DFT results

At the r2SCAN on HSE06 geometries level, the (Mg_{Al}–V_{Al}) defect complex in α-aluminium oxide (space group R-3c) (charge -1, spin 1/2, about C1 symmetry, nucleus: O with 3 Al at 1.82 to 1.94 Å and 1 Mg at 1.94 Å, 2.69 Å from the atom with the most spin) (remark: the ground state is unsure) shows an electric quadrupole interaction constant eQV_zz/h of O-17 of 2.15 MHz and a Voronoi spin population of the atom of 0.022 electrons.

According to r2SCAN on HSE06 geometries, the (B_{Si}–V_{O}) defect complex in quartz (silicon dioxide) (space group P3_221) (charge 0, spin 1/2, about C1 symmetry, nucleus: O with 1 B at 1.37 Å and 1 Si at 1.62 Å, 4.02 Å from the atom with the most spin) has an electric quadrupole interaction constant eQV_zz/h of O-17 of -5.66 MHz and a Voronoi spin population of the atom of 0.009 electrons.

According to r2SCAN on HSE06 geometries, a Zr_{i} center in monoclinic zirconium oxide (charge +3, spin 1/2, about C1 symmetry, nucleus: O with 4 Zr at 2.04 to 2.33 Å, 4.31 Å from the atom with the most spin) has an electric quadrupole interaction constant eQV_zz/h of O-17 of 1.26 MHz and a Voronoi spin population of the atom of 0.025 electrons.

At the r2SCAN on HSE06 geometries level, the (F_{O}–N_{O}) defect complex in beta-gallia (charge +1, spin 1/2, on the O site with 3 Ga at a mean 1.91 Å and the O site with 3 Ga at a mean 1.87 Å, about C1 symmetry, nucleus: O with 3 Ga at 1.84 to 1.97 Å, 2.69 Å from the atom with the most spin) shows an electric quadrupole interaction constant eQV_zz/h of O-17 of 5.22 MHz and a Voronoi spin population of the atom of 0.060 electrons.